| Formula | Symmetry | System | Method | Remark | Magnetic moment per atom [Bohr magnetons per atom] |
|---|---|---|---|---|---|
| ScFeC2 | Amm2, #38 | - | LDA+U | - | 0.16 |
| Ag2TlFeS4 | I-4, #82 | - | OFR2 | - | 0.57 |
| CaMnRuSi2 | I-4m2 | spins parallel | HSE | - | 0.59 |
| ScTi2AlO6 | R3, #146 | - | GGA-PBEsol | - | 0.20 |
| Cr3Pt4Cu | P4/mmm | - | GGA-PBEsol | not the ground state; doubtful: a reported test of magnetic order or of stability may not show what is said of it | 0.17 |
| Fe6GaIn | P4/mmm, #123 | - | BEEF-vdW | - | 1.76 |
| MoCo3B2 | P6/mmm | on the lattice of NbCo3B2 | HSE12s | doubtful | 0.99 |
| YbMn2Ge2 | I4/mmm, #139 | +0.8% biaxial strain in the (001) plane | GGA-PBEsol | not the ground state; 4f moments left out | 0.80 |
| RbCrSe2 | R-3m, #166 | spins up-down-up-down | r²SCAN | - | 0.00 |
| PrSCl | P4/nmm | +3.6% shear strain between [110] and [001] | PBEsol+SOC | - | 0.65 |
| Ni9ZnBi2 | P4/mmm, #123 | - | GGA-PBEsol | - | 0.04 |
| AlNiO3 | R3c | on the lattice of TiNiO3 | GGA-PBEsol | - | 0.20 |